Crystal; Symmetry; Case; Method; Remark; Result
Fr2AgAuCl6; I4/mmm; -; PET-MAD-S 1.6 (machine-learned potential); -; "elastic constant C44 13.08 GPa; Poisson's ratio (Hill average) 0.268; longitudinal speed of sound in a polycrystal 3.021 km/s; transverse speed of sound in a polycrystal 1.700 km/s; elastic Debye temperature 184.0 K"
Al₆As₃PSb₂; Pm; -; AM05; -; "calculated widest gap near the Fermi level 0.758 eV; calculated gap between filled and empty levels 0.758 eV"
SrV2O5; P21/m; Rb substituting for Sr, 1 in 4; r²SCAN+rVV10; doubtful; "net spin moment of the cell 0.006 μB; largest spin moment on one atom 0.763 μB"
LiHTe; Pmc21; (110) surface, 7.4 Å film; PBEsol; -; electron affinity 2.48 eV
Au₂PdZn₅; C2/m; indium on the palladium site (In(Pd)), 1 in every 4 substituted; N12; -; density of states within about 0.4 eV of the Fermi level 0.234 states/eV per atom
PdS₆Ti₂; P1̄; isolated sheet, number of layers: 3; HSE12; -; ionization energy 6.42 eV
Ga₃NP₂; I4̄m2; (100) surface, 3.6 Å slab; r2SCAN; -; electron affinity 3.93 eV
Mn2Rh6B; Fm-3m; (111) surface, 13.4 Å film; r2SCAN; -; "density of states within about 0.2 eV of the Fermi level 0.828 states/eV per atom; spin polarisation near the Fermi level 21.64 %; largest spin moment on one atom 4.384 μB"
Au7Ag5; C2/m; -; r2SCAN; -; "lattice constant a 5.032 Å; lattice constant b 8.763 Å; lattice constant c 9.633 Å; density 15.24 g/cm³; mean distance to the nearest neighbour 2.895 Å; β of the conventional cell 100.3 °"
MgZn7S7Te; P1; neutral Mg-on-Zn antisite (site 2 of 7), 32-atom cell; HSE06; -; "calculated widest gap near the Fermi level 2.119 eV; calculated gap between filled and empty levels 2.119 eV"
CrIr₅; P6̄2m; -; optB86b-vdW; doubtful: it includes the strain energy of another functional's geometry; formation energy -0.10 eV/atom
CoFe₂Ni₂; R3̄m; -; PET-OMat-S (machine-learned potential); without LO-TO splitting; highest zone-center phonon frequency 288 cm-1
CaP₄Ru₆; P6̄m2; neutral ruthenium-site vacancy (V(Ru)) (11-fold site), supercell size: 33 atoms; PBEsol; -; density of states within about 0.4 eV of the Fermi level 0.600 states/eV per atom
SiTa; P2₁3; -; WC; doubtful: it includes the strain energy of another functional's geometry; formation energy -0.50 eV/atom
Ge₂Y₃; P4/mbm; -; r2SCAN; -; volume 24.5 Å³/atom
Hf₄InN; P2/m; -; PBEsol; -; bulk modulus 138 GPa